First-principles data

Nb in Im-3m, Ga migration by the vacancy mechanism, path: the lowest for long-range travel, on Nb's site, paired with a vacancy of Nb
functional: PBEsol
remark: an unconfirmed saddle; this method missed its lab check
migration volume ΔV_m = ∂E_m/∂P: 1.8 Å3

an O vacancy in a stack of amorphous HfO2 between TiN(111) electrodes with 5.2 more O per nm², 1.3 Å from the electrode's outer plane at interface 1, at a site bonded to 1 Hf + 3 Ti, 8.6×10¹³ per cm²
functional: LAK
remark: one site in one model; the defect moves or rebonds away from this site
Bader electrons gained by the electrode from the defect: 1.35